α-cristobalite SiO2(101) slab terminated by 4.9 single Si–OH groups per nm² of surface, etch step (*O)3SiF + HF(g) + H2O(g) → (*O)2SiF2 + *OH + H2O(g) (HF breaking the Si-O back bond, with H2O as the proton's relay; biaxially strained by -4%), in-plane cell area of 1.50 nm²; HSE06-D3(BJ)//r2SCAN+rVV10 with a ωB97M-V cluster correction (remark: not checked against measurements; a better way to the gas may need less); desorption energy of the gaseous product 0.35 eV